First-principles data

We ran r2SCAN on MoCu4Al3 (space group P4/mmm) (on the lattice of MoRu4Al3) and found that its density of states within about 0.2 eV of the Fermi level is 0.446 states/eV per atom, its spin polarisation near the Fermi level is 39.75 % and its largest spin moment on one atom is 1.128 μB. We ran PBEsol on Ga2SiTe (space group I-42d) (+2% uniaxial strain along [001]) and found that its energy relative to the unstrained cell is 2.041 meV/atom and its uniaxial stress, positive in tension is 1.305 GPa.